formula  symmetry  case  functional  remark  solute–vacancy binding energy (positive = attractive) [eV]
rhodium silicide (RhSi)  Pnma, no. 62  Pd diffusion by exchange with a vacancy, substitutional on the Rh site, paired with a Rh vacancy, b < a < c setting  optB86b-vdW on r2SCAN geometries  not checked against measurements  0.15
molybdenum monocarbide (MoC)  P-6m2, no. 187  Mn diffusion by exchange with a vacancy, occupying the Mo lattice site, associated with a missing Mo atom  DFT (r2SCAN)  not checked against measurements  0.12
platinum dialuminide (PtAl2)  Fm-3m, no. 225  Ir diffusion by exchange with a vacancy, occupying the Al lattice site, associated with a missing Al atom  PBEsol on r2SCAN geometries  not checked against measurements  0.99
molybdenum disilicide (MoSi2)  I4/mmm, no. 139  In diffusion by exchange with a vacancy, occupying the Si lattice site, associated with a missing Si atom  PBEsol on r2SCAN geometries  not checked against measurements; may not be converged with the cell's size  0.24